SnZn3S2Se2 (Cmmm, #65) by mTASK -> density of states within about 0.2 eV of the Fermi energy 0.118 states/eV per atom
SnSeTe (C2/m), on the lattice of PtSeTe by rev-vdW-DF2 -> density of states within about 0.2 eV of the Fermi energy 0.326 states/eV per atom